Computed values

Crystal; Case; Functional; Remark; Result
methylated amorphous SiO2 (a model of SiOCH), with 2.8 Si-CH3 and 1.4 OH per nm²; reaction O-H* + SnCl4 → O-SnCl3* + HCl, 1.45 nm² cell, gas at 10 Pa; transition-state theory on ωB97M-V//r2SCAN+rVV10; "not checked against measurements; one patch of a glass that a learned potential made; the slab may have a lower form"; "k_B T² d ln k_des/dT for the gaseous product at 250 °C 0.23 eV; log10 of the rate coefficient for desorption of the gaseous product in s⁻¹ at 250 °C 12.3"
NH₂/NH-terminated amorphous Si₃N₄ (4.3 NH₂/nm², 4.3 NH/nm²); "reaction C3H7Cl2Si* + H2O → C3H8Cl2OSi + H* at a full inhibitor layer of trichloro(propyl)silane (bound by Si(nPr)Cl3 + H* → SiC3H7Cl2* + HCl; 2.6 per nm²), 1.16 nm² cell, gas at 10 Pa"; transition-state theory on ωB97M-V//r2SCAN+rVV10; "r2SCAN+rVV10 missed its lab check on layers' densities and losses; its edge-sharing tetrahedra may be unusually reactive; one patch of a glass that a learned potential made; the slab has a lower form"; "k_B T² d ln k_des/dT for the gaseous product at 250 °C 0.79 eV; log10 of the rate coefficient for desorption of the gaseous product in s⁻¹ at 250 °C 10.3"
OH-terminated amorphous HfO₂ (6.7 OH nm⁻²); reaction O-H* + HfI4 → O-HfI3* + HI, 1.19 nm² cell, gas at 10 Pa; transition-state theory on HSE06-D3(BJ)//r2SCAN+rVV10; "not checked against measurements; one patch of a glass that a learned potential made; with estimated vibrations"; "k_B T² d ln k_des/dT for the gaseous product at 250 °C 0.68 eV; log10 of the rate coefficient for desorption of the gaseous product in s⁻¹ at 250 °C 8.9"
OH-terminated amorphous Al₂O₃ (7.2 OH nm⁻²); reaction OH* + PhPO3H2 → C6H6O3P* + H2O (PhPO3H2 = phenylphosphonic acid), 1.11 nm² cell, gas at 10 Pa; transition-state theory on HSE06-D3(BJ)//r2SCAN+rVV10; "not checked against measurements; one patch of a glass that a learned potential made; the slab has a lower form; with estimated vibrations"; "k_B T² d ln k_des/dT for the gaseous product at 250 °C 0.88 eV; log10 of the rate coefficient for desorption of the gaseous product in s⁻¹ at 250 °C 7.9"
OH-terminated amorphous TiO₂ (4.1 OH nm⁻²); reaction O-H* + HfCp(NMe2)3 → O-Hf(C5H5)(NMe2)2* + HNMe2 (HfCp(NMe2)3 = (cyclopentadienyl)tris(dimethylamido)hafnium), 1.46 nm² cell, gas at 10 Pa; transition-state theory on r2SCAN+rVV10; "not checked against measurements; an upper limit; one patch of a glass that a learned potential made"; "k_B T² d ln k_des/dT for the gaseous product at 250 °C 1.37 eV; log10 of the product desorption prefactor in s⁻¹ (250 °C) 18.3; log10 of the rate coefficient for desorption of the gaseous product in s⁻¹ at 250 °C 5.1"